With RPBE, we obtain for a (10-10)-oriented surface of Ti3Nb2Sn3 [P6_3/mcm] a RPBE adsorption energy of Cl of -2.32 eV, an adsorption energy of OH calculated with the RPBE functional of -1.70 eV and a RPBE-calculated ΔE_ads(Cl) − ΔE_ads(OH) of -0.62 eV.
Calculations on BaSr4O5 [C2/m] with r²SCAN yield a calculated density of 5.24 g/cc and a cohesion energy of 5.26 eV atom⁻¹.
Calculations on Nd2PO2Cl [P2_1/m] with r²SCAN yield a ΔEf of -2.91 eV atom⁻¹.
Calculations on H_i in MoSi2 [Fddd] with r²SCAN yield a H binding energy (one added atom) of -1.61 eV, a relaxation volume Ω_rel of an interstitial hydrogen atom of 3.6 Å^3 and a change in total magnetic moment of the cell on adding one H atom of 0.00 μ_B.
Calculations on BaScSn [I4/mmm] (face: (0 0 1)) with GGA-PBE yield a proportion of the equilibrium crystal habit covered by {001} faces of 57 %.
Calculations on Li4IrRe3O8F16 [Pmm2] with r²SCAN+rVV10 (remark: the magnetic order is undecided) yield a largest local moment of 0.52 μ_B, a saturation magnetization of 0.06 T and a min(E_non-FM) − EFM of -1 meV per magnetic atom.
Calculations on LaCrSe3 [Pnma] with r²SCAN+rVV10 yield a volume per atom of 22.4 Å^3/atom.
With r²SCAN, we obtain for BaPt(SeO3)2 [C2/m] a theoretical minimum vertical gap between the valence and conduction bands of 2.50 eV.
With VASP (PBEsol with hybrid band edges), we obtain for Cu2O:Mg ([Mg] = 10^17.1 cm⁻³, growth temperature 1100 °C, anion share 0.62) a thermal ionisation energy of the acceptor of 0.145 eV and a log₁₀(compensating charge density/cm⁻³) of 19.7.
Calculations on cubic GdCu5 with r²SCAN (remark: the magnetic order is undecided) yield a largest local moment of 7.06 μ_B, a saturation magnetization of 0.00 T, a magnitude of the spin polarisation of the Fermi-level density of states of 0.0 % and a min(E_non-FM) − EFM of -4 meV per magnetic atom.
Calculations on a (100)-oriented surface of double perovskite Ba2ScTaO6 [Fm-3m] with r²SCAN yield a surface energy σ of 1.23 J m-2.
Calculations on LaBiCl6 [P-6] with r²SCAN+rVV10 yield a ΔEf of -2.04 eV atom⁻¹.
Calculations on MoSe2:Nb ([Nb] = 10^20.7 cm⁻³, growth temperature 1100 °C, anion share 0.6) with HSE06 defect energies with mass action yield a log10 p (cm^-3) of 20.70 and a supersaturation of the dopant of -0.164 eV.
With r²SCAN, we obtain for K2NaMgH5 [P4/nmm] a magnetization M of 0.00 μB per atom.
Calculations on CuHg3Te4 [P-43m] with GGA-PBE yield a calculated density of 7.31 g/cc, a signed distance to the hull of all other phases (positive above) of 25 meV per atom, a cohesion energy of 1.83 eV atom⁻¹ and a Fermi-level density of states of 0.44 per eV per atom.
With r²SCAN+rVV10, we obtain for AgGaTeS [I2_12_12_1] a theoretical minimum vertical gap between the valence and conduction bands of 1.12 eV.
With r²SCAN, we obtain for Sr2AlSbO6 [Fm-3m] a calculated density of 5.94 g/cc, a signed distance to the hull of all other phases (positive above) of -26 meV per atom and a cohesion energy of 5.44 eV atom⁻¹.
Calculations on RhGeP [Pmn2_1] with r²SCAN yield a calculated density of 7.25 g/cc, a signed distance to the hull of all other phases (positive above) of 55 meV per atom, a cohesion energy of 4.74 eV atom⁻¹ and a Fermi-level density of states of 0.20 per eV per atom.
With band alignment in G0W0 (on r²SCAN's bands), we obtain for a (101)-oriented surface of HgCd2F6 [Immm] an E_vac − E_VBM at the G0W0 level of 10.07 eV and a G0W0 electron affinity of 4.89 eV.
Calculations on Bi_Pb in Pb3I4Br2 [R-3m] with r²SCAN+rVV10, against HSE06's band edges yield a distance of the deepest charge transition level from the closer band edge of 0.65 eV, an EC − ED of 0.65 eV and an acceptor transition level relative to the valence band maximum of 2.25 eV.
With VASP (PBEsol with hybrid band edges), we obtain for Li-doped (10^15 cm⁻³) CuI alloyed with 13% CuBr and grown at 350 °C with an anion share of 0.72 a log10 p (cm^-3) of 18.91 and a thermal ionisation energy of the acceptor of 0.161 eV.
With r²SCAN, we obtain for ThCo2GaGe [I4mm] a calculated density of 9.60 g/cc, a cohesion energy of 4.90 eV atom⁻¹ and a Fermi-level density of states of 0.412 per eV per atom.
With r²SCAN+rVV10, we obtain for BaSe2 [C2/c] a calculated density of 4.96 g/cc, a signed distance to the hull of all other phases (positive above) of 11 meV per atom and a cohesion energy of 4.18 eV atom⁻¹. Measurements on it find a density of 4.94 g/cm³ (ThC2 type, X-ray diffraction).
Calculations on ScHF [R-3m] with vdW-DF-cx yield an energy per unit area required to peel a layer from the bulk of 16.4 meV Å⁻².
Calculations on LaThNi4 [P4/nmm] with GGA-PBEsol yield a ΔEf of -0.35 eV atom⁻¹.
Calculations on PbScF7 [Imma] with r²SCAN yield a calculated density of 4.05 g/cc, a signed distance to the hull of all other phases (positive above) of 36 meV per atom and a cohesion energy of 4.44 eV atom⁻¹.
With r²SCAN+rVV10, we obtain for a (100)-oriented surface of half-Heusler ThRhSb a valence band maximum below the vacuum level of 3.59 eV.
With GGA-PBE, we obtain for Nb5As4 [I4/m] a ΔEf of -0.63 eV atom⁻¹.
Calculations on −2% strained Ir(111) at 300 °C with RPBE harmonic vibrations yield a C–O stretching mode of atop-bound CO of 2050 cm-1.
Calculations on CuHgSBr [Pbam] with HSE yield a theoretical minimum vertical gap between the valence and conduction bands of 1.64 eV.
Calculations on TbNi4Pb [F-43m] with r²SCAN yield a ΔEf of -0.23 eV atom⁻¹.
Calculations on ferroelectric LiNbO3 [R3c] with r²SCAN+rVV10 yield a magnetization M of 0.00 μB per atom.